Simulation summary

In3AlO6 in P-6m2 was studied in SevenNet-0 (machine-learned potential), where its shear modulus (VRH average) equals 53.78 GPa, its Hill-averaged Young's modulus equals 145.1 GPa, its second-order elastic constant C<sub>11</sub> equals 238.2 GPa, its second-order elastic constant C<sub>12</sub> equals 155.2 GPa, its second-order elastic constant C<sub>13</sub> equals 108.8 GPa and its second-order elastic constant C<sub>33</sub> equals 229.3 GPa.

NbMg<sub>4</sub>SbAs<sub>6</sub> in Cm, #8 was studied in PET-MAD-S 1.6+D3(BJ) (machine-learned potential), where its shear modulus (VRH average) equals 13.08 GPa, its Hill-averaged Young's modulus equals 36.20 GPa, its largest normal-mode wavenumber at the simulation cell's Brillouin-zone center equals 304.6 cm^-1, its Poisson's ratio (Voigt–Reuss–Hill average) equals 0.384, its longitudinal sound velocity v<sub>l</sub> (polycrystalline) equals 4.184 km s⁻¹ and its transverse acoustic velocity v<sub>T</sub> in polycrystalline form equals 1.819 km s⁻¹.

Within PET-MAD-S 1.6 (machine-learned potential), MoRbTeO<sub>6</sub> in P312, #149 is found to have a shear modulus (VRH average) of 20.03 GPa, a Hill-averaged Young's modulus of 53.15 GPa, a second-order elastic constant C<sub>11</sub> of 144.4 GPa, a second-order elastic constant C<sub>12</sub> of 90.55 GPa, a second-order elastic constant C<sub>13</sub> of 16.74 GPa and a second-order elastic constant C<sub>33</sub> of 43.63 GPa.

Within PET-OMat-S+D3(BJ) (machine-learned potential), ordered Rb<sub>2</sub>S<sub>0.5</sub>Se<sub>0.5</sub> in P4/mmm, #123 is found to have a shear modulus (VRH average) of 6.72 GPa, a Hill-averaged Young's modulus of 17.71 GPa, a second-order elastic constant C<sub>11</sub> of 24.36 GPa, a second-order elastic constant C<sub>12</sub> of 13.65 GPa, a second-order elastic constant C<sub>13</sub> of 10.31 GPa and a second-order elastic constant C<sub>33</sub> of 27.74 GPa.

AlGaB<sub>2</sub>N<sub>4</sub> in P3m1, #156 was studied in MACE-MPA-0 (machine-learned potential), where its shear modulus (VRH average) equals 129.2 GPa, its Hill-averaged Young's modulus equals 329.9 GPa, its second-order elastic constant C<sub>11</sub> equals 421.2 GPa, its second-order elastic constant C<sub>12</sub> equals 155.9 GPa, its second-order elastic constant C<sub>13</sub> equals 110.3 GPa and its second-order elastic constant C<sub>33</sub> equals 644.2 GPa.

Within PET-OMat-S (machine-learned potential), GaCuTe<sub>2</sub> in P3m1, #156 is found to have a shear modulus (VRH average) of 18.17 GPa, a Hill-averaged Young's modulus of 47.99 GPa, a second-order elastic constant C<sub>11</sub> of 71.60 GPa, a second-order elastic constant C<sub>12</sub> of 41.28 GPa, a second-order elastic constant C<sub>13</sub> of 21.89 GPa and a second-order elastic constant C<sub>33</sub> of 87.77 GPa. Measurements on GaCuTe2 (chalcopyrite, I-42d) find a Young's modulus of 60.4 GPa (ultrasound).

ZnCoTe2O6 in P21/c was studied in DFT-PBEsol, where its shear modulus (VRH average) equals 51.41 GPa, its Hill-averaged Young's modulus equals 133.7 GPa, its largest normal-mode wavenumber at the simulation cell's Brillouin-zone center equals 645.5 cm^-1, its largest on-site spin moment equals 2.479 μB, its E<sub>mix</sub> (ref. CoTeO<sub>3</sub> and ZnTeO<sub>3</sub>, both Pnma) equals 2.389 meV/atom and its Poisson's ratio (Voigt–Reuss–Hill average) equals 0.300.

CdInGaSiAs4 in I-4 was studied in DFT-PBEsol, where its shear modulus (VRH average) equals 33.09 GPa, its Hill-averaged Young's modulus equals 84.75 GPa, its largest normal-mode wavenumber at the simulation cell's Brillouin-zone center equals 374.0 cm^-1, its E<sub>mix</sub> (ref. CdIn<sub>2</sub>SiAs<sub>4</sub> and CdGa<sub>2</sub>SiAs<sub>4</sub>, both I-42m) equals -1.658 meV/atom, its Poisson's ratio (Voigt–Reuss–Hill average) equals 0.281 and its longitudinal sound velocity v<sub>l</sub> (polycrystalline) equals 4.530 km s⁻¹.

Nb3C2 in R-3c was studied in PET-OMat-S (machine-learned potential), where its shear modulus (VRH average) equals 126.6 GPa, its Hill-averaged Young's modulus equals 323.6 GPa, its second-order elastic constant C<sub>11</sub> equals 401.4 GPa, its second-order elastic constant C<sub>12</sub> equals 144.8 GPa, its second-order elastic constant C<sub>13</sub> equals 173.3 GPa and its second-order elastic constant C<sub>33</sub> equals 400.9 GPa.

Within PET-OMat-S (machine-learned potential), ZnTi<sub>4</sub>N<sub>3</sub> in P6<sub>3</sub>/mmc, #194 is found to have a shear modulus (VRH average) of 100.7 GPa, a Hill-averaged Young's modulus of 253.0 GPa, a second-order elastic constant C<sub>11</sub> of 337.6 GPa, a second-order elastic constant C<sub>12</sub> of 102.8 GPa, a second-order elastic constant C<sub>13</sub> of 100.6 GPa and a second-order elastic constant C<sub>33</sub> of 278.0 GPa.

BiIn<sub>2</sub>LiSeS in Imm2, #44 was studied in PET-OMAD-S (machine-learned potential), where its shear modulus (VRH average) equals 11.39 GPa, its Hill-averaged Young's modulus equals 30.64 GPa, its E<sub>mix</sub> (ref. LiIn<sub>2</sub>BiSe<sub>2</sub> and LiIn<sub>2</sub>BiS<sub>2</sub>, both I-4m2) equals 2.035 meV/atom, its Poisson's ratio (Voigt–Reuss–Hill average) equals 0.345, its longitudinal sound velocity v<sub>l</sub> (polycrystalline) equals 2.963 km s⁻¹ and its transverse acoustic velocity v<sub>T</sub> in polycrystalline form equals 1.443 km s⁻¹.

Within DFT (LDA), Sr<sub>2</sub>Ba<sub>2</sub>Se<sub>3</sub>Te in Pmmm, #47 is found to have a shear modulus (VRH average) of 25.74 GPa, a Hill-averaged Young's modulus of 64.78 GPa, a Poisson's ratio (Voigt–Reuss–Hill average) of 0.259, a longitudinal sound velocity v<sub>l</sub> (polycrystalline) of 3.957 km s⁻¹, a transverse acoustic velocity v<sub>T</sub> in polycrystalline form of 2.258 km s⁻¹ and an elastic-constant Debye temperature T<sub>D</sub> of 231.8 K.

ZnCdHg4S2Se4 in Cm was studied in N12, where its shear modulus (VRH average) equals 17.20 GPa, its Hill-averaged Young's modulus equals 46.45 GPa, its largest normal-mode wavenumber at the simulation cell's Brillouin-zone center equals 285.1 cm^-1, its E<sub>mix</sub> (ref. CdHg<sub>2</sub>SSe<sub>2</sub> and ZnHg<sub>2</sub>SSe<sub>2</sub>, both Cmc21) equals 2.472 meV/atom, its Poisson's ratio (Voigt–Reuss–Hill average) equals 0.350 and its longitudinal sound velocity v<sub>l</sub> (polycrystalline) equals 3.258 km s⁻¹.

W2Ru2Cu3Ni in Fmmm was studied in MACE-MPA-0 (machine-learned potential), where its shear modulus (VRH average) equals 85.38 GPa, its Hill-averaged Young's modulus equals 229.9 GPa, its largest normal-mode wavenumber at the simulation cell's Brillouin-zone center equals 245.3 cm^-1, its E<sub>mix</sub> (ref. WRuNi<sub>2</sub> and WRuCu<sub>2</sub>, both P4/mmm) equals 9.635 meV/atom, its Poisson's ratio (Voigt–Reuss–Hill average) equals 0.346 and its longitudinal sound velocity v<sub>l</sub> (polycrystalline) equals 5.326 km s⁻¹.

Mg<sub>6</sub>STe<sub>3</sub>Se<sub>2</sub> in C2/m, #12 was studied in PET-OMat-S (machine-learned potential), where its shear modulus (VRH average) equals 33.77 GPa, its Hill-averaged Young's modulus equals 83.30 GPa, its largest normal-mode wavenumber at the simulation cell's Brillouin-zone center equals 304.7 cm^-1, its E<sub>mix</sub> (ref. Mg<sub>6</sub>SSe<sub>5</sub> and Mg<sub>6</sub>STe<sub>5</sub>, both C2/m) equals 17.68 meV/atom, its Poisson's ratio (Voigt–Reuss–Hill average) equals 0.233 and its longitudinal sound velocity v<sub>l</sub> (polycrystalline) equals 4.772 km s⁻¹.

Within DFT-PBEsol, VY<sub>2</sub>AsO<sub>8</sub> in I-4m2, #119 is found to have a shear modulus (VRH average) of 53.75 GPa, a Hill-averaged Young's modulus of 142.6 GPa, a largest normal-mode wavenumber at the simulation cell's Brillouin-zone center of 895.2 cm^-1, an E<sub>mix</sub> (ref. YVO<sub>4</sub> and YAsO<sub>4</sub>, both I41/amd) of -0.288 meV/atom, a Poisson's ratio (Voigt–Reuss–Hill average) of 0.327 and a longitudinal sound velocity v<sub>l</sub> (polycrystalline) of 6.775 km s⁻¹.